crystal; space group; system; functional; remark; result
AgNiSe3 (0 1 0) surface; C2/m, monoclinic; d_slab = 5.8 Å; BEEF-vdW; -; density of states N(E) averaged over approximately EF ± 0.2 eV 0.337 states/eV per atom
Zn2Pt3Ti2 (0001) surface; R-3m, rhombohedral; d_slab = 13.2 Å; PBEsol; -; surface energy σ 0.99 J m⁻²
Ga5As3Sb2 (1 0 0) surface; I-4m2, tetragonal; d_slab = 4.1 Å; r2SCAN; -; surface energy σ 0.50 J m⁻²
CuSrBaGe (11-20) surface; R3m, rhombohedral; d_slab = 6.5 Å; LDA; doubtful: it includes the strain energy of another functional's geometry; surface energy σ 0.65 J m⁻²
GaInS2Se; Cmc2_1, orthorhombic; sheet, 1-layer-thick film; HSE06+D3; -; ionization energy 7.24 eV
MnKRbF6; F-43m, cubic; neutral K vacancy, 36 atoms per supercell; r2SCAN; -; "total magnetic moment per cell 11 μB; largest on-site spin moment 2.396 μB"
Mg3S2Se; Cc; (010) surface, 6.1 Å film; SCAN+rVV10; -; theoretical band-gap energy 3.31 eV
Au4Y2Mg3; P-3m1, trigonal; -; PET-OMat-S (machine-learned potential); -; E_f -0.69 eV per atom
strontium yttrium tantalate; I4/m, tetragonal; -; HSE06+BSE; -; "binding energy of the lowest Q = 0 exciton 0.757 eV; energy of the lowest optically active exciton 4.929 eV; RI at 589 nm (incl. excitons) 2.147"
melilite-type CuSr2Si2O7; -; -; PBEsol+SOC; -; "largest on-site spin moment 0.621 μB; maximum absolute local orbital moment 0.155 μB"
cubic perovskite SrFeO3; Pm-3m; -; r2SCAN-L; doubtful; "density of states N(E) averaged over approximately EF ± 0.4 eV 0.228 states/eV per atom; spin polarization near EF -25.65 %"
MoGeO4 (1 1 0) surface; I4_1md, tetragonal; d_slab = 6.8 Å; HSE06; doubtful: this k-mesh is coarse for a metal; ionization energy 6.40 eV
Y4Ru3Ni; I4/mmm; (100) surface, 9.5 Å film; r2SCAN; -; density of states N(E) averaged over approximately EF ± 0.2 eV 0.810 states/eV per atom
Zr4BTe4; C2/m, monoclinic; -; optPBE-vdW; -; density of states N(E) averaged over approximately EF ± 0.4 eV 0.377 states/eV per atom
Ir4Sb4Se3S; R3, rhombohedral; -; PET-OMAD-S (machine-learned potential); -; enthalpy of mixing ΔH_mix from the P213 end members IrSbSe and IrSbS 7.466 meV atom⁻¹
VCa2O4; -; (010) film, roughly 14 angstroms thick, using the ordered phase's crystallographic axes; BEEF-vdW; -; theoretical band-gap energy 0.51 eV
Ti2As (0 0 1) surface; Pnma, orthorhombic; d_slab = 8.1 Å; PBEsol; -; surface energy σ 2.00 J m⁻²
Y3MgBa3Se8; R-3m, rhombohedral; neutral Ba vacancy, 30 atoms per supercell; r2SCAN; -; "mean outward NN displacement Δr around the defect 0.049 Å; maximum displacement of a host atom from its unrelaxed position 0.104 Å"
UNI; -; sheet; PBEsol; doubtful; "density of states N(E) averaged over approximately EF ± 0.4 eV 1.464 states/eV per atom; spin polarization near EF 94.24 %"
HgCa2Br6; C2/m, monoclinic; neutral Hg self-interstitial, 27 atoms per supercell; HSE06+D3(BJ); doubtful; theoretical maximum gap around the Fermi energy 1.816 eV
Ga3MgCa4; P4/mmm, tetragonal; Al replacing Ga (site 1 of 3), sublattice concentration 1/12; r2SCAN; -; "unit cell dimension a 5.227 Å; c lattice constant 7.489 Å; average distance from the dopant site to its 8 nearest neighbors 3.204 Å; volume change per atom 0.350 %"
TaTe4; C2/c; Sc substituting for Ta, 1 in 6; rev-vdW-DF2; doubtful: it includes the strain energy of another functional's geometry; substitution energy E_sub -2.31 eV
PbZnCd2SSe3; Pm; -; HSE06; -; "average distance d_avg from Cd to the 4 nearest atoms 2.640 Å; average distance d_avg from Zn to the 4 nearest atoms 2.472 Å"
AlNi2Mo; P4/mmm, tetragonal; -; r2SCAN+rVV10; doubtful: it includes the strain energy of another functional's geometry; E_f -0.31 eV per atom